| compound | symmetry | system | method | result | measured |
|---|---|---|---|---|---|
| PbAs2O6 | P-31m, no. 162 | - | r²SCAN | density ρ 6.57 g/cm3; decomposition energy (negative if stable) -67 meV per atom; energy of cohesion 4.24 eV atom⁻¹ | density 6.42 g/cm³ (288 K, specific gravity 15/15 C, crystalline salt) |
| thorium(IV) silicate | P21/c, no. 14 | temperature: 300, mass of: Th, mass: 88.9 | Boltzmann equation in r²SCAN, with Th's mass set to 88.9 | orientation-averaged phonon thermal conductivity at 300 K from the Boltzmann transport equation using r²SCAN and a modified mass for one element 4.53 W m⁻¹ K⁻¹; phonon thermal conductivity κph in the highest-κ direction at 300 K, from the Boltzmann equation with r2SCAN and a modified mass for one element 5.18 W m⁻¹ K⁻¹; lowest directional κL at 300 K (r2SCAN, phonon BTE, mass of one element altered) 4.18 W m⁻¹ K⁻¹; ratio of κph along the most conductive direction to that along the least conductive at 300 K with one element assigned a different mass (Boltzmann transport, r²SCAN meta-GGA) 1.24; isotopically pure average lattice thermal conductivity at 300 K (r2SCAN, BTE, one element's mass changed) 4.55 W m⁻¹ K⁻¹; mean fractional linewidth ⟨Γ/ω⟩ at T = 300 K from the phonon BTE (r2SCAN, one element assigned a different mass) 1.70 % | - |
| perovskite SrHfS3 | Pnma | - | r²SCAN | formation enthalpy -2.09 eV atom⁻¹ | - |
| YInB2O6 | R-3, no. 148 | (01-12) surface | r²SCAN | specific surface energy 1.10 J/m² | - |
| Cs2NaAsBr6 | Fm-3m | (211) surface | r²SCAN+rVV10 | specific surface energy 0.31 J/m² | - |
| InBaAs | Pnma, no. 62 | (001) surface | r²SCAN+rVV10 | specific surface energy 0.65 J/m² | - |
| FeNb4Si | P4/mcc, no. 124 | - | r²SCAN | spectral bandwidth of optical hyperbolicity 0.00 eV; CIELAB chroma 2; lightness L* 80.7; CIE a* 0.00; yellowness (b*) 2; lowest plasma energy Ep over electric-field directions 1.75 eV | - |
| molybdenum mononitride | P63/mmc, no. 194 | - | r²SCAN | intermediate principal plasma energy normalized to the largest 1; solar absorptivity of a planar surface 32 %; T_vis (daylight, 200 nm thick film) 0.00 %; −ε′/ε″ (555 nm) 0.73; reflectance at 555 nm 62 %; difference in %R between polarizations (λ = 555 nm) 17 points | - |